First-principles data

* oxygen vacancy near the a-Y2O3/a-SiO2 interface, 1.3 Å into the amorphous SiO2 from interface 1, at a site bonded to 2 Si + 1 Y: TASK (remark: one site in one model; includes a wider rearrangement of the stack; not converged with the cell's size; the same calculation in HSE06 missed its lab check) effective U for charge state +1 -1.50 eV
* O2 interstitial in amorphous Ga-Zn oxide with a cation ratio of Ga:Zn = 5:1, at a site beside a void where it rests at charge 0 as a triplet O2 molecule, with O bonded to no metal, and O bonded to no metal: HSE06 (relaxed in HSE06) (remark: a learned potential made the glass; not checked against measurements, and a related check on crystals missed; one site in one model) effective two-electron correlation energy (U_eff) -0.29 eV
* O_i defect in amorphous In-Ga oxide, cation ratio In:Ga = 1:5, at a site where it rests at charge 0 as a peroxide ion, with O bonded to Ga at 1.86 Å, Ga at 2.35 Å, and O bonded to Ga at 2.04 Å, Ga at 2.19 Å, In at 2.32 Å: DD-PBE0 (remark: a learned potential made the glass; not checked against measurements, and a related check on crystals missed; a single hole may be bound too weakly; one site in one model; includes a lasting rearrangement of the glass) effective two-electron correlation energy (U_eff) -0.89 eV
* W on Hf's site near the interface of amorphous HfO2 on monolayer WSe2, 1.8 Å into the amorphous HfO2 from interface 1, at a site bonded to 5 O: HISS (remark: one site in one model; includes a wider rearrangement of the stack; not converged with the cell's size; the same calculation in HSE06 missed its lab check) effective U for charge state 0 0.70 eV, effective U for charge state -1 -0.22 eV
* As substituting for Al near the interface of Al2O3 with the cation-terminated In0.5Ga0.5As(001) surface, 5.8 Å into the amorphous Al2O3 from interface 1, the upper cation-terminated (001) face of In0.5Ga0.5As against Al2O3, at a site bonded to 5 O: HISS (remark: one site in one model; includes a wider rearrangement of the stack; not converged with the cell's size; the same calculation in HSE06 missed its lab check) effective U for charge state +1 -2.51 eV
* interstitial O near the interface of amorphous SiO2 on monolayer MoS2, 0.1 Å into the monolayer MoS2 from interface 1, bonded to 1 S at charge 0, bonded to 1 S at charge -2: HSE06+D3(BJ) (remark: one site in one model; includes a wider rearrangement of the stack; not converged with the cell's size; a charge may be bound only by the small cell; this method missed its lab check) effective U for charge state -1 0.16 eV
* O atom in an interstitial position near the boundary between orthorhombic Hf0.5Zr0.5O2(100) and amorphous SiO2, 1.6 Å into the orthorhombic Hf0.5Zr0.5O2 from interface 2, bonded to 2 Hf + 1 O + 1 Zr at charge +2, bonded to 1 Hf + 2 Zr at charge -2: TASK (remark: one site in one model; includes a wider rearrangement of the stack; the defect moves or rebonds away from this site; the same calculation in HSE06 missed its lab check) effective U for charge state 0 1.99 eV, effective U for charge state -1 -1.54 eV
* an As vacancy near the interface of pseudomorphic In0.5Al0.5As on In0.5Ga0.5As(001), 8.1 Å into the In0.5Al0.5As from interface 2, at a site bonded to 2 Al + 2 In: r²SCAN (remark: one site in one model; includes a wider rearrangement of the stack; the same calculation in HSE06 missed its lab check) effective U for charge state -1 0.56 eV
* oxygen vacancy near the a-SiO2/β-Ga2O3(-201) interface, 1.2 Å into the β-Ga2O3 from interface 2, at a site bonded to 3 Ga + 1 Si: TASK (remark: one site in one model; not converged with the cell's size; the same calculation in HSE06 missed its lab check) effective U for charge state +1 -0.84 eV
* interstitial carbon close to the interface of nitridated SiO2 on the polar faces of 4H-SiC, 0.6 Å into the amorphous SiO2 from interface 2, the C face, (000-1), of 4H-SiC against nitrided SiO2, bonded to 1 N + 1 O + 1 Si at charge +2, bonded to 1 N + 1 O + 2 Si at charge -2: HISS (remark: one site in one model; includes a wider rearrangement of the stack; its depth differs with its charge; the same calculation in HSE06 missed its lab check) effective U for charge state +1 -0.50 eV, effective U for charge state 0 3.49 eV
* O vacancy near the interface of Hf0.5Zr0.5O2/SiO2 on the (001) surface of Si, 0.1 Å into the amorphous SiO2 from interface 2, the first interface of SiO2 with Hf0.5Zr0.5O2, at a site bonded to 1 Hf + 1 Si + 1 Zr: HISS (remark: one site in one model; not converged with the cell's size; the same calculation in HSE06 missed its lab check) effective U for charge state +1 0.25 eV
* N_O substitutional defect near the SiO2/GaN interface, polar-face model, 2.6 Å into the amorphous SiO2 from interface 2, the N face, (000-1), of GaN against SiO2, at a site bonded to 2 Si: HISS (remark: one site in one model; the same calculation in HSE06 missed its lab check) effective U for charge state 0 1.21 eV